DFT results

- C7H7IN2S in P-1, at 2 GPa: SCAN+rVV10 hole mass (harmonic mean over directions) 1.959 m_e